Simulation summary

We ran r2SCAN meta-GGA on Ni1 Si2 in C2/m, monoclinic and found that its average Ni-site bond length (9 nearest neighbors) is 2.408 angstrom.